First-principles data

At the band alignment (HSE06, as a correction to r²SCAN+rVV10) level, the (40-41) surface of Be6CdH12 (R-3, rhombohedral) (against: Si) shows a HSE06 conduction band offset at the most stable surface relative to Si of 2.29 eV, a HSE06 hole injection barrier from silicon at the most stable surface of -0.19 eV and a HSE06 limiting injection barrier from Si of -0.19 eV.
According to band alignment (HSE06, as a correction to r²SCAN+rVV10), the (0001) surface of Ba6WH6O6 (R-3, rhombohedral) (against: Si) has a HSE06 conduction band offset at the most stable surface relative to Si of 2.25 eV, a HSE06 hole injection barrier from silicon at the most stable surface of -0.24 eV and a HSE06 limiting injection barrier from Si of -0.24 eV.
According to band alignment (HSE06, as a correction to r²SCAN+rVV10), the (100) surface of Cs3K(TeO3)2 (P-1, triclinic) (remark: about 0.7 eV more on a face of like energy) has a HSE06 conduction band offset at the most stable surface relative to Si of 3.60 eV.